DFT results

HSE06 on r²SCAN geometries gives an O atom (bonded to 1 In, 1 Ga and 2 Zn; 3.57 Å from the defect) at interstitial H (charge +1; as a hydroxyl; nearest metals Zn at 2.4 Å, Zn at 2.5 Å, In at 2.7 Å, Ga at 2.7 Å and Zn at 2.8 Å) in amorphous InGaZnO₄ generated with a cooling rate of 3 K/ps (remark: such values missed their lab check; a learned potential made the glass; includes a lasting rearrangement of the glass) a ¹⁷O quadrupole coupling C_Q (eQV_zz/h) of 1.29 MHz. r²SCAN predicts that S at a substitutional site in diamond-cubic Ge [Fd-3m, cubic] (q = +1, 1 unpaired spin) (remark: sensitive to a small gap between the defect's levels) has a minimum principal value of the onsite force-constant tensor Φii of the sulfur atom of 3.3 eV/Å², a S self-force constant in the principal direction of intermediate stiffness of 3.3 eV/Å² and an on-site spring constant k_max of sulfur in the direction of greatest stiffness of 5.2 eV/Å². HSE06 on r²SCAN geometries gives borosilicate glass with four B for every 15 Si, containing one interstitial Ga atom (net charge +2, Fermi energy at midgap, cell average over ground-state sites) (remark: not checked against measurements; the glass is a bond-switching model) a solution energy relative to a free Ga atom of 1.36 eV. r²SCAN + spin-orbit coupling + Boltzmann transport with a constant relaxation time gives ZrMoP (zirconium molybdenum phosphide) [P-62m, hexagonal] (after r2SCAN structural relaxation) (remark: the same calculation in r2SCAN missed its lab check on Hall coefficients for a constant mean free path; the mean Hall coefficient's sign depends on the scattering that is assumed; so anisotropic that a polycrystal's value can lie far from the mean) a weak-field ordinary Hall coefficient at 295 K with the magnetic field along the a axis of 1.12 ×10⁻¹⁰ m³/C, an ordinary Hall resistivity per unit field ρH/B at 295 K for weak B along c (negative for electron-like conduction) of -6.99 ×10⁻¹⁰ m³/C and an ordinary RH at 295 K (low-field limit, directional average, negative if electron-like) of -1.58 ×10⁻¹⁰ m³/C. r²SCAN ΔSCF on r²SCAN+rVV10 geometries gives a surface In atom (bonded to 6 O; 0.8 Å below the surface's top heavy atom) of clean bixbyite In₂O₃(111) surface an In 3d5/2 binding energy shift relative to the substrate peak of -0.51 eV, an initial-state component of the In 3d5/2 binding energy shift with respect to the substrate line of -0.65 eV and a final-state contribution to the In 3d5/2 core-level shift relative to the substrate peak of 0.14 eV. DD-r²SCAN gives P on the Si site in α-quartz O₂Si [P3₂21, trigonal] (net magnetization 1 μB (q = 0), 0 μB (q = -1), metastable geometry for q = -1) (remark: one charge is never the lowest (negative U); such values missed their lab check) an emission FWHM at 0 K for hole capture in charge state -1 of 0.79 eV. ωB97M-V/C-PCM//B3LYP-D4 predicts that aqueous-phase Si–O bond scission in the SiO₂ cluster model Si(OH)₂F-OSiH₃ by HF in the presence of acetic acid (1 M pre-complexed etchant, +3 explicit H2O, associative route) (remark: this method missed its lab check) has a relative Gibbs energy of the post-reaction complex (25 °C, separated reactants as zero) of 24.7 kJ mol⁻¹. r²SCAN+rVV10 predicts that the reaction Ru(tmm)(CO)3 → C7H5O3Ru* + H* (by C-H scission; Ru(tmm)(CO)3 = tricarbonyl(trimethylenemethane)ruthenium) on amorphous MoO3 with 4.1 OH per nm² (a model of molybdenum's native oxide) (1.46 nm² cell) (remark: not checked against measurements; one patch of a glass that a learned potential made) has a reaction energy with the products still adsorbed, referenced to the separated reactants of -1.22 eV.